{"formula": "InGaZnO₄ in a low-density amorphous state at 5.24 g/cm³", "case": "In atom (neighbours O at 2.13, 2.14, 2.15 and 2.33 Å; nearest metal Ga at 3.05 Å; 3.02 Å from the defect) with the most spin in its sphere at an O vacancy holding two H (charge +1; as one H on metal and a hydroxyl; the missing O was bonded to 1 In, 1 Ga and 1 Zn; nearest metals Ga at 1.7 Å, Zn at 2.0 Å, Zn at 2.9 Å, In at 3.0 Å and In at 3.6 Å)", "xc": "LAK on r²SCAN geometries", "remark": "not checked against measurements; a learned potential made the glass; the isotropic part lacks core polarization", "isotropic ¹¹⁵In hyperfine coupling [MHz]": 5057, "principal ¹¹⁵In hyperfine value (smallest in size) [MHz]": 4984, "principal ¹¹⁵In hyperfine value (middle in size) [MHz]": 4993, "principal ¹¹⁵In hyperfine value (largest in size) [MHz]": 5193}
{"formula": "hydroxylated monoclinic HfO₂ (1̄11) facet with 2.3 terminal OH and 2.3 μ-OH groups per nm²", "case": "O atom (in C9H24HfN3O3; bonded to O and C, and to Hf of the surface) of the adsorbed product of the step O-Hf(NEtMe)3* + O3 → O-Hf(NEtMe)2(NMeCHMe-OOOH)* (earlier: Hf(NEtMe)4 binds at O-H and loses NEtMe as HNEtMe), adsorption density 0.76 nm⁻²", "xc": "r²SCAN on r²SCAN+rVV10 geometries", "remark": "the product may have lower forms", "Bader charge of O (ground state) [e]": -0.55}
{"formula": "single Mg interstitial in densified amorphous SiO₂", "case": "mean over the most stable site of each cell", "xc": "HSE06 on r²SCAN geometries", "remark": "not checked against measurements; the glass is a bond-switching model", "transition level above valence band (+2/0) [eV]": 4.51}
{"formula": "the gas-phase ligand exchange WCl6 + BH3 → WHCl5 + BH2Cl", "xc": "ωB97X-D3(BJ) (ωB97X-V for some structures)", "transition-state entropy at 298 K and 1 bar (relative to the separated reactants, singlet path, step 1 of 2) [J/(mol K)]": -121.0, "zero-point contribution to the transition-state enthalpy (relative to the separated reactants, singlet path, step 1 of 2) [kJ/mol]": 10.3}
{"formula": "gas-phase dissociation SeH(NHMe)⁺ → Se(NHMe)⁺ + H", "xc": "ωB97M-V//ωB97X-D3(BJ)", "remark": "not checked against measurements", "dissociation energy at 0 K [eV]": 2.82}
{"formula": "LaPtAl", "sg": "Pnma", "case": "r2SCAN structure, axes b < a < c", "xc": "HSE06 + Boltzmann transport with a constant relaxation time", "remark": "the same calculation in r2SCAN missed its lab check on Hall coefficients for a constant mean free path; the mean Hall coefficient's sign depends on the scattering that is assumed", "ordinary weak-field Hall coefficient at 295 K (negative if electron-like) (field along a) [×10⁻¹⁰ m³/C]": 11.5, "ordinary weak-field Hall coefficient at 295 K (negative if electron-like) (field along b) [×10⁻¹⁰ m³/C]": -13.1, "ordinary weak-field Hall coefficient at 295 K (negative if electron-like) (field along c) [×10⁻¹⁰ m³/C]": 8.06, "ordinary weak-field Hall coefficient at 295 K (negative if electron-like) (averaged over directions) [×10⁻¹⁰ m³/C]": 2.15}
{"formula": "a single Re adatom on W(211)", "xc": "transition-state theory on RPBE with PBEsol's prefactor", "remark": "the same calculation in r2SCAN+rVV10 missed its lab check on barriers", "rate per path of hopping in the easiest direction (25 °C) [s⁻¹]": 0.0026, "rate per path of hopping in the easiest direction (100 °C) [s⁻¹]": 2.6, "rate per path of hopping in the easiest direction (250 °C) [s⁻¹]": 6700, "rate per path of hopping in the easiest direction (400 °C) [s⁻¹]": 520000}
{"formula": "reaction MoBr* + H* → Mo* + HBr* on Mo/N-terminated β-Mo2N(001)", "xc": "optB88-vdW//rev-vdW-DF2", "remark": "the same calculation in rev-vdW-DF2 missed its lab check; the program warned about an electronic state; probably too high; no saddle, and the path may rise further", "energy of the proposed path's top above the separately adsorbed reactants [eV]": 2.55}